First-principles data

Task: estimate the r2SCAN+rVV10 result for 4H-SiC(0001), with one H on each top Si atom, after adsorbing 1.0 O per nm² (0.98 nm² cell) (remark: from a provisional projection; on the hexagonally stacked one of this polytype's two terraces).
Answer: mean O-Si ICOHP (added O bonded to 1 H and 1 Si) -8.87 eV, mean O-Si bond order ICOBI (added O bonded to 1 H and 1 Si) 0.79, mean O-H ICOHP (added O bonded to 1 H and 1 Si) -9.24 eV and mean O-H bond order ICOBI (added O bonded to 1 H and 1 Si) 0.80

Q: What does r2SCAN+rVV10 give for a rearranged form of bare β-Si3N4(0001), after replacing 2 N by 3 O at 2.0 places per nm² (1.50 nm² cell) (remark: a rebuilt layer, which a real surface needn't reach; from a provisional projection)?
A: The mean O-Si ICOHP for added O bonded to 2 Si is -8.64 eV and the ⟨ICOBI⟩(O–Si), added O, CN_Si = 2 is 0.76.